Computed values

Compound, Case, Theory, Remark, Vacuum level relative to the Fermi level [eV], Shift in work function (ΔΦ) caused by the surface modification [eV]
"initially bare Mo(110), after adsorbing 7.2 Cl per nm²", 0.84 nm² cell, r2SCAN+rVV10, this method missed its lab check on level shifts, 4.56, -0.10